Relaxed structures from a DFT study of a vacancy of Y in Y2O3 (Ia-3)

They can include metastable forms and reference structures, such as a clean host or a free molecule. Learned potentials proposed many of the starting structures, and made any amorphous part.

A periodic cell (O96Y63, charge -1, net moment 2 μB), relaxed in HSE06:
159
Lattice="0 -10.6089 -10.6089 -10.6089 10.6089 0 10.6089 0 -10.6089" pbc="T T T"
O 6.787 -6.689 -20.168
O 9.561 -9.117 -19.834
O 1.381 -1.033 -19.742
Y 7.608 -5.31 -18.563
Y -2.314 0.004 -18.572
Y 5.309 -2.662 -18.203
Y -0.001 2.653 -18.22
O 9.23 -6.35 -17.4
O 3.972 -4.285 -17.397
O 1.264 -3.624 -17.447
O 1.38 1.051 -17.414
O 6.355 -6.806 -17.293
O -1.056 -1.485 -17.304
O -1.497 1.386 -16.969
O 6.812 -3.932 -16.949
O 3.835 -1.382 -16.946
Y 7.957 -7.613 -15.912
Y 5.308 -5.314 -15.91
Y 2.636 -2.999 -15.896
Y -2.662 -2.294 -15.916
Y -0.003 0.004 -15.922
Y 2.65 2.305 -15.917
O 3.819 -6.696 -14.857
O 9.121 -3.927 -14.867
O 1.484 -1.332 -14.892
O -3.813 1.382 -14.865
O -1.682 -3.768 -14.648
O 4.315 -3.836 -14.524
O -4.273 -1.476 -14.531
O 6.352 -1.484 -14.528
O 1.036 1.508 -14.54
O -1.046 3.816 -14.534
O 3.94 -9.578 -14.407
O 6.69 -6.362 -14.416
O -1.389 -0.989 -14.443
O 3.914 1.05 -14.428
O 1.534 -4.041 -14.231
Y 5.308 -7.965 -13.598
Y -0.018 -2.668 -13.606
Y -2.306 -5.321 -13.275
Y 3.01 -5.308 -13.251
Y -3.004 0.002 -13.258
Y 2.29 0.005 -13.269
Y 7.607 0.018 -13.268
Y -2.308 5.305 -13.262
Y 0.002 -7.965 -12.902
Y -5.287 -2.661 -12.911
Y 5.306 -2.651 -12.909
Y -0.005 2.654 -12.913
O 1.391 -6.36 -12.093
O -3.922 -4.271 -12.076
O 6.686 -4.258 -12.101
O -6.674 -1.049 -12.093
O 3.916 -1.04 -12.106
O -1.385 1.048 -12.091
O 1.372 4.268 -12.116
O 4.273 -6.81 -11.972
O 1.033 -1.469 -11.99
O -4.257 1.485 -11.976
O 6.344 1.499 -11.995
O 4.253 3.82 -11.998
O -1.058 6.801 -11.994
O -1.02 -3.82 -11.939
O 6.789 -1.369 -11.656
O 1.484 1.39 -11.659
O -1.502 3.924 -11.66
O 1.504 -9.245 -11.639
O -1.469 -6.693 -11.596
O 3.828 -3.923 -11.64
O -3.806 -1.388 -11.648
Y 2.659 -7.619 -10.603
Y 0.009 -5.307 -10.603
Y 5.304 -5.305 -10.608
Y -2.643 -3.014 -10.603
Y -7.956 -2.302 -10.61
Y 2.644 -2.304 -10.625
Y -5.295 -0.011 -10.598
Y -0.001 0 -10.608
Y 5.294 0.01 -10.618
Y -2.645 2.303 -10.591
Y 7.954 2.301 -10.606
Y 2.642 3.014 -10.613
Y -0.01 5.306 -10.612
Y -2.66 7.618 -10.613
O 1.501 -3.924 -9.556
O -1.485 -1.39 -9.557
O -6.79 1.368 -9.56
O 3.805 1.387 -9.568
O -3.829 3.922 -9.575
O 1.468 6.693 -9.62
O -1.506 9.244 -9.577
O 1.019 3.819 -9.277
O 1.057 -6.801 -9.222
O -4.254 -3.82 -9.218
O -6.345 -1.499 -9.22
O 4.256 -1.485 -9.239
O -1.034 1.469 -9.226
O -4.274 6.809 -9.244
O -1.373 -4.268 -9.1
O 1.384 -1.048 -9.125
O -3.917 1.04 -9.109
O 6.672 1.048 -9.122
O -6.687 4.257 -9.115
O 3.921 4.271 -9.14
O -1.393 6.36 -9.123
Y 0.004 -2.654 -8.303
Y -5.307 2.65 -8.307
Y 5.286 2.66 -8.305
Y -0.003 7.965 -8.313
Y 2.307 -5.306 -7.954
Y 3.003 -0.003 -7.957
Y -3.011 5.307 -7.965
Y -7.609 -0.018 -7.948
Y -2.292 -0.005 -7.946
Y 2.304 5.321 -7.941
Y 0.017 2.667 -7.609
Y -5.31 7.964 -7.618
O -1.535 4.04 -6.984
O -3.915 -1.051 -6.788
O 1.388 0.988 -6.773
O -6.691 6.361 -6.799
O -3.941 9.578 -6.809
O 1.045 -3.817 -6.682
O -1.037 -1.508 -6.676
O -6.353 1.483 -6.688
O 4.271 1.475 -6.685
O -4.316 3.835 -6.692
O 1.682 3.768 -6.568
O 3.812 -1.383 -6.35
O -3.82 6.696 -6.359
O -1.486 1.331 -6.324
O -9.122 3.926 -6.349
Y -0.001 -5.305 -5.303
Y -2.651 -2.305 -5.299
Y -5.305 0 -5.303
Y 0.001 -0.005 -5.293
Y 5.304 0 -5.303
Y 2.661 2.294 -5.3
Y -2.637 2.999 -5.32
Y -5.309 5.313 -5.305
Y -7.958 7.612 -5.304
O -3.836 1.382 -4.27
O -6.813 3.932 -4.267
O 1.496 -1.386 -4.247
O 1.055 1.484 -3.912
O -6.356 6.806 -3.923
O -1.381 -1.051 -3.802
O -1.265 3.623 -3.769
O -3.973 4.285 -3.818
O -9.231 6.35 -3.816
Y 0 -2.654 -2.996
Y -5.31 2.662 -3.013
Y -7.61 5.309 -2.653
Y 2.313 -0.005 -2.644
O -1.382 1.032 -1.474
O -9.562 9.116 -1.382
O -6.788 6.689 -1.047
Y -0.001 0 0.001
Y -5.305 5.304 0.001

A periodic cell (O96Y63, charge -2, net moment 1 μB), relaxed in HSE06:
159
Lattice="0 -10.6089 -10.6089 -10.6089 10.6089 0 10.6089 0 -10.6089" pbc="T T T"
O 6.786 -6.689 -20.161
O 9.562 -9.117 -19.832
O 1.386 -1.025 -19.751
Y 7.606 -5.311 -18.562
Y -2.316 -0.002 -18.573
Y 5.327 -2.658 -18.216
Y -0.001 2.65 -18.222
O 1.271 -3.59 -17.464
O 9.228 -6.354 -17.403
O 3.991 -4.27 -17.404
O 1.383 1.046 -17.419
O 6.344 -6.798 -17.289
O -1.06 -1.476 -17.307
O 3.835 -1.372 -16.964
O -1.491 1.387 -16.967
O 6.812 -3.931 -16.943
Y 2.647 -2.969 -15.996
Y 7.957 -7.608 -15.917
Y 5.295 -5.311 -15.914
Y -2.656 -2.316 -15.908
Y -0.004 -0.005 -15.94
Y 2.653 2.3 -15.917
O 9.122 -3.932 -14.875
O 1.467 -1.399 -14.859
O -3.81 1.39 -14.869
O 3.842 -6.704 -14.837
O -1.686 -3.749 -14.635
O 4.219 -3.833 -14.514
O -4.267 -1.472 -14.528
O 6.337 -1.495 -14.536
O 1.041 1.487 -14.544
O -1.045 3.81 -14.54
O 3.955 -9.585 -14.402
O 6.691 -6.353 -14.423
O -1.392 -0.936 -14.444
O 3.913 1.039 -14.432
O 1.459 -4.089 -14.236
Y 5.32 -7.977 -13.608
Y -0.139 -2.588 -13.586
Y -2.283 -5.336 -13.305
Y -3.011 0.016 -13.257
Y 2.287 -0.006 -13.267
Y 7.603 0.024 -13.273
Y -2.308 5.304 -13.264
Y 3.072 -5.369 -13.211
Y -0.025 -7.956 -12.926
Y -5.277 -2.667 -12.913
Y 5.293 -2.647 -12.915
Y -0.004 2.647 -12.916
O 1.403 -6.346 -12.108
O -3.915 -4.271 -12.072
O 6.674 -4.259 -12.113
O -6.663 -1.049 -12.093
O 3.909 -1.047 -12.105
O -1.382 1.043 -12.083
O 1.371 4.26 -12.131
O 4.281 -6.814 -11.969
O 1.027 -1.47 -11.981
O -4.251 1.489 -11.972
O 6.341 1.504 -11.998
O 4.257 3.82 -12.002
O -1.069 6.802 -12.009
O -1.01 -3.809 -11.924
O 6.774 -1.368 -11.667
O 1.489 1.386 -11.663
O -1.507 3.917 -11.672
O 1.508 -9.246 -11.633
O -1.457 -6.687 -11.563
O 3.822 -3.934 -11.639
O -3.794 -1.386 -11.647
Y 2.651 -7.627 -10.599
Y 0.007 -5.308 -10.606
Y -2.64 -3.021 -10.602
Y -7.959 -2.307 -10.618
Y 2.64 -2.303 -10.613
Y -5.288 -0.011 -10.599
Y 0.005 0.01 -10.59
Y 5.293 0.014 -10.616
Y -2.632 2.304 -10.576
Y 7.959 2.309 -10.605
Y 2.637 3.024 -10.61
Y -5.29 5.31 -10.586
Y -0.012 5.311 -10.612
Y -2.658 7.621 -10.614
O 1.457 6.695 -9.663
O -1.48 -1.389 -9.554
O -6.785 1.37 -9.566
O 3.798 1.389 -9.57
O -3.83 3.921 -9.581
O -1.514 9.252 -9.586
O 1.508 -3.925 -9.548
O 1.015 3.83 -9.29
O -4.277 6.816 -9.253
O 1.061 -6.807 -9.222
O -4.249 -3.821 -9.217
O -6.338 -1.498 -9.225
O 4.256 -1.485 -9.242
O -1.023 1.47 -9.219
O -1.372 -4.269 -9.091
O 1.388 -1.055 -9.122
O -3.912 1.04 -9.102
O 6.668 1.051 -9.125
O -6.688 4.257 -9.118
O 3.923 4.277 -9.148
O -1.397 6.369 -9.144
Y 0.003 -2.655 -8.299
Y -5.3 2.659 -8.299
Y 5.274 2.666 -8.308
Y 0.013 7.952 -8.313
Y 2.309 -5.306 -7.952
Y -7.606 -0.012 -7.967
Y -2.273 0.009 -7.935
Y 3.001 -0.003 -7.948
Y -2.981 5.284 -7.948
Y 2.286 5.328 -7.931
Y 0.04 2.704 -7.582
Y -5.303 7.958 -7.618
O -1.534 4.034 -7.021
O -3.91 -1.048 -6.79
O 1.395 0.954 -6.759
O -6.698 6.363 -6.805
O -3.943 9.578 -6.814
O 1.042 -3.823 -6.68
O -1.036 -1.517 -6.673
O -6.358 1.482 -6.693
O 4.284 1.467 -6.689
O -4.346 3.843 -6.692
O 1.737 3.77 -6.573
O -3.826 6.699 -6.363
O 3.816 -1.388 -6.347
O -1.472 1.322 -6.309
O -9.124 3.92 -6.349
Y -2.645 -2.303 -5.299
Y -5.293 0.013 -5.31
Y 0.011 0.004 -5.29
Y 2.651 2.304 -5.327
Y -2.596 3.025 -5.336
Y -10.607 5.302 -5.303
Y -5.301 5.311 -5.313
Y -7.956 7.61 -5.302
Y -5.304 10.603 -5.306
O -3.837 1.38 -4.276
O -6.82 3.927 -4.268
O 1.501 -1.396 -4.24
O 1.067 1.474 -3.907
O -6.36 6.81 -3.922
O -1.389 -1.061 -3.795
O -1.258 3.606 -3.766
O -3.98 4.296 -3.823
O -9.233 6.343 -3.818
Y 0 -2.654 -2.998
Y -5.299 2.669 -3.025
Y -7.607 5.307 -2.656
Y 2.317 0.001 -2.649
O -1.391 1.028 -1.474
O -9.563 9.118 -1.387
O -6.781 6.688 -1.052
Y -0.002 0 -0.005
Y -5.302 5.301 -0.006
